Calculated properties

Ti₃SiC₂ (P6₃/mmc)
functional: r²SCAN
r2SCAN resistivity of a square wire of width 8 nm at 300 K: 32.6 uOhm cm

K₂NaTeSe₂Cl (Amm2)
functional: r2SCAN+rVV10
bulk elastic modulus: 20 GPa

SbS2 (P21/c)
functional: r2SCAN+rVV10
low-frequency dielectric constant: 25.0

Li₂CuVSe₂S₂ (Cmm2)
functional: HSE06
calculated smallest direct band-gap energy E_g,dir: 2.47 eV

Hf₂Zr₂C₃Cl₂ (P3̄m1)
functional: r2SCAN+D4, with independent particles
Im(ñ) of the film at 193 nm: 1.43
film refractive index at 193 nm: 2.28

AgNiCoO4 (Pnma)
functional: HSE06
Λ at κ_cum/κ_L = 0.5 (HSE06 phonon BTE, 300 K): 9.0 nm
Γ_4ph/Γ_total of heat-carrying modes (300 K, BTE, HSE06): 9.0 %

AlRe₃O₁₂ (R3m), (112̄3) face
functional: r²SCAN
surface formation energy: 0.28 J/m^2

TiP2O6S (Fdd2)
functional: r2SCAN+rVV10
mean atomic volume: 14.3 Å³ per atom

vaterite LuBO₃ (C2/c), temperature: 300, mass of: Lu, mass: 45.0
functional: Boltzmann equation in r2SCAN, with Lu's mass set to 45
directionally averaged κ_L at 300 K from the r2SCAN phonon BTE with one element's mass altered: 6.57 W m-1 K-1
maximum directional κ_L at 300 K from the r2SCAN phonon Boltzmann transport equation with one element's mass modified: 8.15 W m-1 K-1
κ_lat along the lowest-conductivity axis (T = 300 K, BTE, r²SCAN, mass of one atomic species changed): 5.65 W m-1 K-1
lattice thermal conductivity anisotropy κ_max/κ_min at 300 K with one element's mass changed (BTE, r2SCAN): 1.44
isotopically pure average lattice thermal conductivity at 300 K (r2SCAN, BTE, one element's mass changed): 6.59 W m-1 K-1
mean phonon Γ/ω at 300 K (r2SCAN BTE, atomic mass of one species altered): 2.21 %

Li₂Zn₃GeP₄ (P4̄2m), (101) face
functional: r²SCAN
remark: may be polar
surface formation energy: 0.70 J/m^2

Ga₂SnTe (I4̄2d), (111) face
functional: r2SCAN+rVV10
surface formation energy: 0.68 J/m^2

Ca₂Sc₃N₄ (R3̄m)
functional: GGA-PBEsol
bulk elastic modulus: 92 GPa

Nb2Mo2SiC3 (P63/mmc)
functional: r²SCAN
density: 7.60 g/cm³
cohesive energy: 6.83 eV/atom
density of states at the Fermi energy: 0.394 per eV per atom

HgW₂Se₄ (P3̄m1)
functional: r2SCAN+rVV10
mean atomic volume: 21.8 Å³ per atom

Be₂TeSe (I4̄2d)
functional: r²SCAN
mean atomic volume: 19.9 Å³ per atom

Sn₂S₃ (R3̄m)
functional: r2SCAN+rVV10
rigidity modulus: 20 GPa
Young modulus: 50 GPa